r²SCAN run on aminated monoclinic HfO2(001), with 3.8 bridging NH2 and 3.8 bridging OH per nm², then modified (NH2 replaced by Cl: 3.8 per nm²), recoil ejection of HfCl from the surface, outward-normal kick to the whole HfCl group incl. shared ligands, 5 Hf-O and 1 Cl-Hf bonds to the surface, Hf 2.26 Å below the highest atom, 1.06 nm² cell, 0 K finished: mean Bader charge of the O bonded to it (before the kick) = -1.31 e